Computed values

| compound | case | theory | remark | result |
|---|---|---|---|---|
| clean (110) surface of tungsten | methoxo(methyl)bis(methylcyclopentadienyl)hafnium adsorbed on a full inhibitor layer of acetic acid (bound by AcOH → C2H3O2* + ½ H2; 7.4 per nm²), 1.48 nm² supercell, gas pressure 10 Pa | transition-state theory on r2SCAN+rVV10 | not checked against measurements; with estimated vibrations | log10 of the fractional coverage of physisorbed or chemisorbed intact molecules in equilibrium with the gas at 250 °C, not counting reactions -9.5 |
| clean (0001) surface of ruthenium | tetrakis(ethylmethylamido)hafnium adsorbed on a full inhibitor layer of acetic acid (bound by AcOH → C2H3O2* + ½ H2; 7.6 per nm²), 1.57 nm² supercell, gas pressure 10 Pa | transition-state theory on r2SCAN+rVV10 | not checked against measurements; the inhibitors move aside, over an unknown barrier; with estimated vibrations | log10 of the fractional coverage of physisorbed or chemisorbed intact molecules in equilibrium with the gas at 250 °C, not counting reactions -10.6 |
| amorphous Si3N4 with surface densities of 4.3 NH2 and 4.3 NH per nm² | tetrakis(dimethylamido)hafnium adsorbed on a full inhibitor layer of CF3COOH (bound by CF3COOH + NH2* → C2O2F3* + NH3; 3.4 per nm²), 1.16 nm² supercell, gas pressure 10 Pa | transition-state theory on optB88-vdW//r2SCAN+rVV10 | not checked against measurements; one patch of a glass that a learned potential made; the slab has a lower form; with estimated vibrations | log10 of the fractional coverage of physisorbed or chemisorbed intact molecules in equilibrium with the gas at 250 °C, not counting reactions -5.4 |
| OH-terminated amorphous SiO2 (4.1 OH nm⁻²) | tris(acetylacetonato)ruthenium adsorbed on a full inhibitor layer of acetic acid (bound by AcOH + OH* → C2H3O2* + H2O; 3.4 per nm²), 1.45 nm² supercell, gas pressure 10 Pa | transition-state theory on r2SCAN+rVV10 | not checked against measurements; crowded by its periodic images; one patch of a glass that a learned potential made; the slab has a lower form; with estimated vibrations | log10 of the fractional coverage of physisorbed or chemisorbed intact molecules in equilibrium with the gas at 250 °C, not counting reactions -4.0 |
| bare Cu(111) | bis(ethylcyclopentadienyl)ruthenium adsorbed on a full inhibitor layer of hexanethiol (bound by HexSH → C6H13S* + ½ H2; 6.1 per nm²), 1.48 nm² cell, gas at 10 Pa | transition-state theory on optB88-vdW//r2SCAN+rVV10 | not checked against measurements; with estimated vibrations | log10 of the fractional coverage of physisorbed or chemisorbed intact molecules in equilibrium with the gas at 250 °C, not counting reactions -9.6 |
| OH-terminated amorphous HfO2 (6.7 OH nm⁻²) | (benzene)(1,3-cyclohexadiene)ruthenium adsorbed, 1.19 nm² supercell, gas pressure 10 Pa | transition-state theory on rev-vdW-DF2//r2SCAN+rVV10 | not checked against measurements; one patch of a glass that a learned potential made | log10 of the fractional coverage of physisorbed or chemisorbed intact molecules in equilibrium with the gas at 250 °C, not counting reactions -4.9 |
| TiN(100) (clean surface) | MoOF4 adsorbed on a full inhibitor layer of aniline (bound by aniline → C6H6N* + ½ H2; 4.5 per nm²), 1.78 nm² supercell, gas pressure 10 Pa | transition-state theory on optB88-vdW//r2SCAN+rVV10 | not checked against measurements; the adsorbed precursor is ionized, so this holds only at about one per cell; with estimated vibrations | log10 of the fractional coverage of physisorbed or chemisorbed intact molecules in equilibrium with the gas at 400 °C, not counting reactions -6.1 |
| OH-terminated amorphous Al2O3 (7.2 OH nm⁻²) | MoCl5 adsorbed on a full inhibitor layer of benzotriazole (bound by benzotriazole + OH* → C6H4N3* + H2O; 3.6 per nm²), 1.11 nm² supercell, gas pressure 10 Pa | transition-state theory on rev-vdW-DF2//r2SCAN+rVV10 | not checked against measurements; one patch of a glass that a learned potential made; the slab has a lower form; with estimated vibrations | log10 of the fractional coverage of physisorbed or chemisorbed intact molecules in equilibrium with the gas at 400 °C, not counting reactions -8.8 |